Simulation summary

formula  system  theory  remark  E_kin of the slab at 26.1 fs [eV]  E_kin of the slab at 30.3 fs [eV]  E_kin of the slab at 41.2 fs [eV]  E_kin of the slab at 88.9 fs [eV]  E_kin of the slab at 131 fs [eV]  E_kin of the slab at 174.7 fs [eV]
chlorine-terminated germanium (100) in the 2×1 reconstruction (one Cl at each end of every dimer)  one impact of a neutral 50 eV Ar atom, incident along the normal, aimed at a point 0.1 Å from the middle of the widest gap between the top atoms, on a line that passes 0.09 Å from Ge 2.6 Å below the top and 1.91 Å from Ge 4.0 Å below the top, slab at 0 K, depths below the host's highest atom, negative above it  r2SCAN molecular dynamics  one trajectory, not a mean  0.10  0.11  12.05  19.66  29.78  3.62